Calculated properties

An O atom (bonded to 1 Ga and 2 Zn; to 1 In, 1 Ga and 2 Zn without the defect; 2.52 Å from the defect) at an O vacancy (charge +2; the missing O was bonded to 1 Ga and 2 Zn; nearest metals Zn at 2.2 Å, Zn at 2.4 Å, Ga at 2.5 Å, Ga at 2.7 Å and Ga at 2.7 Å) in a-InGaZnO₄ model prepared by cooling at 270 K/ps was studied in HSE06 on r2SCAN geometries (remark: such values missed their lab check; a learned potential made the glass; includes a lasting rearrangement of the glass; the sign means little, as η is near 1), where its quadrupole coupling C_Q of ¹⁷O equals -4.50 MHz.